Task: estimate the r²SCAN+U result for SrLa2Co3O9 in P-1.
Answer: spontaneous magnetization 0.35 T and spin polarization at EF 100 %

Q: What does r²SCAN+U give for Zn2MnSiO6 in P2_1?
A: The spontaneous magnetization is 0.32 T.

Q: What does DFT-r2SCAN give for EuNi4B in P6/mmm?
A: The spontaneous magnetization is 1.02 T and the spin polarization at EF is 66 %.

Task: estimate the DFT-r2SCAN result for ThFe5P3 in Pnma.
Answer: spontaneous magnetization 1.12 T and spin polarization at EF -36 %

Task: estimate the DFT-r2SCAN result for KNa2Pu2O7 in Cmcm.
Answer: spontaneous magnetization 0.32 T

Task: estimate the DFT-r2SCAN result for Sc5ZrIn2 in Pbam.
Answer: spontaneous magnetization 0.28 T and spin polarization at EF 44 %

Experimentally, Na2NiFeF7 (Imma) has a saturation moment per atom of 0.136 μB (weberite type).
Task: estimate the r²SCAN+U result for Na2NiFeF7 weberite.
Answer: spontaneous magnetization 0.25 T

Task: estimate the r²SCAN+U result for Al2PuAmO6 in I-42m.
Answer: spontaneous magnetization 1.21 T and spin polarization at EF 100 %